First-principles data

formula  symmetry  case  theory  frequency below which heat is carried in 100 nm grains (50%) [cm-1]  frequency below which heat is carried in 100 nm grains (90%) [cm-1]
Ni2O15P5  P2/c  at 300 K  r2SCAN+U  68  188